Simulation summary

gaseous TeMe(NHtBu) (name: (tert-butylamido)(methyl)tellurium) was studied in ωB97M-V without VV10//ωB97X-D3(BJ), where its permanent dipole moment equals 0.65 D. Within HSE06-D3(BJ)//r2SCAN+rVV10, the etch step (*N)SiF3 + HF(g) → *NH + SiF4(g) (HF breaking the last Si-N back bond; once the site has reacted with 2 HF; the site also has a dative bond to *NH2) on NH2/NH-terminated a-Si3N4 (4.3 NH2 nm⁻², 4.3 NH nm⁻²) (initial d(Si–F) = 1.61, 1.61 and 1.63 Å, d(Si–N) = 1.73 and 2.15 Å at the reacting Si, 1.73 Å bond cleaved, 1.16 nm² supercell) (remark: r2SCAN+rVV10 missed its lab check on barriers; a barrierless path may exist; its edge-sharing tetrahedra may be unusually reactive; one patch of a glass that a learned potential made; one site of one small amorphous model; the saddle covers only part of the step; the surface is metastable, as it has a lower form) is found to have an activation energy E_a with respect to the adsorbed reactant state of 1.46 eV, a transition-state energy relative to the separated reactants of 0.62 eV and a backward barrier from a reaction intermediate of 1.76 eV. a single Nb adatom on bare TiC(100) was studied in RPBE (remark: the same calculation in r2SCAN+rVV10 missed its lab check on barriers), where its hopping diffusion barrier E_hop along the lowest-barrier direction equals 0.958 eV. Within rev-vdW-DF2, CHCHCHCHCCH on the (110) surface of tungsten is found to have a shortest C–W bond length between adsorbate and surface of 2.14 angstrom, a shortest H–W bond length between adsorbate and surface of 2.10 angstrom, a maximum C–C bond distance in the adsorbate of 1.47 angstrom and an adsorbate C–H bond length of 1.15 angstrom.